DFT results

harmonic free energies on optB88-vdW//rev-vdW-DF2 run on layer of adsorbed F atoms on Ni/Si-terminated NiSi(010) (lattice parameters b < a < c), supercell area of 1.16 nm² (remark: not checked against measurements; rough, and ignores reactions; a lower bound, as no denser layer was counted) finished: equilibrium surface coverage at 200 °C under 10 Pa of F₂ = 14.7 per nm², equilibrium surface coverage at 300 °C under 10 Pa of F₂ = 14.7 per nm², equilibrium surface coverage at 400 °C under 10 Pa of F₂ = 14.7 per nm²